Computed values

When the hydrogen jump along the Si⁰-Si¹⁺-O linkage (entry 29, Si-Si = 2.36 Å, Si-O-Si = 145°) in model H of a thick Si(001)-SiO2 interface with net charge +1 is calculated with HSE06 (VASP, on a learned potential's structure), the formation energy referenced to the atom in crystalline Si and the host in the same charge state is -1.51 eV and the activation barrier E_a for the diffusion jump is 1.61 eV.